Computed values

According to BLYP, TiLi2Al (Fm-3m) has a heat of formation of 0.00 eV atom⁻¹.